Computed values

1. cubic YSn3 (110) surface: DFT (r2SCAN) workfunction 3.69 eV
2. Mg8GeSb [Pmmm], (001) surface: r2SCAN+rVV10 workfunction 4.54 eV
3. CaCu4Au [P-6m2], (11-22) surface: DFT (r2SCAN) workfunction 3.82 eV
4. hafnium telluride Hf2Te3 [No. 148], (0001) facet: r2SCAN+rVV10 workfunction 3.51 eV
5. tantalum niobium boride Ta2NbB2 [No. 127], (100) facet: DFT (r2SCAN) workfunction 4.12 eV
6. Li2Ag [P6/mmm], (30-31) surface: DFT (PBEsol) workfunction 2.94 eV
7. TaW2B [Cmcm], (101) surface: DFT (r2SCAN) workfunction 4.76 eV
8. scandium titanium nitride Sc2TiN3 [No. 164], (01-12) facet: DFT (r2SCAN) workfunction 2.47 eV